Bi₁₂ZrO₂₀ sillenite by DFT (PBEsol) -> hole effective mass (harmonic mean over directions) 0.887 m₀
Fr2AsOF5 (I4mm), -0.8% uniaxial strain along [110] by MVS (remark: doubtful) -> hole effective mass (harmonic mean over directions) 3.375 m₀
monoclinic C₂I₄O₂Pt₂ (C2/c, No. 15), at 2 GPa by r2SCAN+rVV10 (remark: doubtful) -> hole effective mass (harmonic mean over directions) 1.613 m₀
As3Cl14Br (I4/m) by r2SCAN+rVV10 (remark: doubtful) -> hole effective mass (harmonic mean over directions) 7.502 m₀
monoclinic C₁₀H₆B₂F₄N₄ (C2/m, No. 12), at 6 GPa by rVV10 (remark: doubtful) -> hole effective mass (harmonic mean over directions) 4.263 m₀
tetragonal Ta₂Pd₂AlIn (P-4m2, No. 115) by r2SCAN+rVV10 (remark: doubtful) -> hole effective mass (harmonic mean over directions) 0.154 m₀
ilmenite-type zinc metastannate (R-3, No. 148) by DFT-LDA -> hole effective mass (harmonic mean over directions) 2.077 m₀
trigonal MgCdZn₄Se₆ (P3m1, No. 156), -2.25% uniaxial strain along [1-100], other dimensions held by MS-PBEl -> hole effective mass (harmonic mean over directions) 0.428 m₀
BaSrHf2O6 (Fm-3m) by HSE06 hybrid DFT (remark: doubtful) -> hole effective mass (harmonic mean over directions) 1.220 m₀
monoclinic C₃H₄I₂O₂ (P2₁/c, No. 14), at 0.5 GPa by r2SCAN+D3(BJ) -> hole effective mass (harmonic mean over directions) 1.960 m₀
monoclinic SrZrSbPO₈ (Cm, No. 8), on the lattice of SrZrSbAsO8 by DFT (PBEsol) (remark: doubtful) -> hole effective mass (harmonic mean over directions) 4.495 m₀
Sn2ZnSSe2 (Cmc21) by DFT (PBEsol) (remark: doubtful) -> hole effective mass (harmonic mean over directions) 0.283 m₀
monoclinic CsRbI₂O₆ (Pm, No. 6) by r2SCAN meta-GGA -> hole effective mass (harmonic mean over directions) 0.859 m₀, median energy of optical excitations 8.322 eV
triclinic SrCaMoO₅ (P1, No. 1) by DFT (PBEsol) (remark: doubtful) -> hole effective mass (harmonic mean over directions) 2.869 m₀
triclinic C₃₀H₃₆Br₂N₂O₄ (P-1, No. 2), at 0.5 GPa by HISS (remark: doubtful) -> hole effective mass (harmonic mean over directions) 2.222 m₀
triclinic C₃Se₈ (P-1, No. 2) by r2SCAN+rVV10 -> hole effective mass (harmonic mean over directions) 1.012 m₀
trigonal Al₆Se₅S (P3m1, No. 156), at 1.5 GPa by r2SCAN+D3(BJ) -> hole effective mass (harmonic mean over directions) 0.450 m₀
Cs3Rb2CuSbP (R3m) by PBEsol+D3(BJ) -> hole effective mass (harmonic mean over directions) 1.058 m₀
CH7N7O4 (Pc), +1.5% biaxial strain in the (001) plane, other dimensions held by rVV10 (remark: doubtful) -> hole effective mass (harmonic mean over directions) 4.981 m₀
rhombohedral LaTlSe₂ (R-3m, No. 166) by mBJ -> hole effective mass (harmonic mean over directions) 0.427 m₀
monoclinic Pb₂SrCaS₄ (P2/m, No. 10) by r2SCAN meta-GGA -> hole effective mass (harmonic mean over directions) 0.368 m₀
monoclinic C₄H₂N₄S₄ (C2/c, No. 15), at 3 GPa by r2SCAN+D3(BJ)-ATM (remark: doubtful) -> hole effective mass (harmonic mean over directions) 2.424 m₀
rhombohedral LaSn₂BiO₆ (R-3, No. 148), +1% uniaxial strain along [11-20] by optB88-vdW -> hole effective mass (harmonic mean over directions) 1.388 m₀
tetragonal SiGeO₄ (I-4, No. 82), +1.8% shear strain between [100] and [001] by r2SCAN meta-GGA (remark: doubtful: two programs disagree under PBEsol) -> hole effective mass (harmonic mean over directions) 4.779 m₀